r2SCAN+rVV10 gives SnPtS4 (C2/m) a density of 5.749 g/cm³, a mean distance to the nearest neighbour of 2.424 Å, a lattice constant a of 12.92 Å, a lattice constant b of 3.600 Å, a lattice constant c of 6.230 Å and a β of the conventional cell of 118.2 °.

HSE06@PBE gives hexagonal HCdOCl (P6₃mc) a calculated band gap of 3.84 eV.

DFT (PBE) predicts that tetragonal Ti₂Ir₃Pt₃B₂ (P4mm) has a formation energy of -0.43 eV/atom.

DFT (PBE) gives orthorhombic WCoPtNi (Pmmm) (+1.6% (001) biaxial strain, out-of-plane dimension fixed) a density of states within about 0.2 eV of the Fermi level of 1.366 states/eV per atom and a mean Fermi velocity of 2.160 10⁵ m/s.

MACE-MPA-0 (machine-learned potential) predicts that ScYAl2O6 (Fm-3m) has a lowest optical phonon at the zone centre (negative if imaginary) of -331.7 cm⁻¹.

DFT (PBEsol) predicts that SnGe2Te3 (Cm) has a lattice constant a of 14.14 Å, a lattice constant b of 4.247 Å, a lattice constant c of 6.082 Å, a density of 6.466 g/cm³, a mean distance to the nearest neighbour of 2.871 Å and a β of the conventional cell of 114.6 °.

DFT (PBE) gives Cs2AgInCl6 double perovskite (Fm-3m) (at 2 GPa) (remark: doubtful) a static dielectric constant of 9.1.

When Si0.5Ge0.5 (alloy, amorphous) is measured, the optical gap is 1.45 eV (film, hydrogenated a-Si,Ge:H, about 50 at.% Ge, glow discharge, Tauc plot). GW (G0W0 from PBE) gives wurtzite Si₀.₅Ge₀.₅ (P6₃mc) a calculated band gap of 0.90 eV.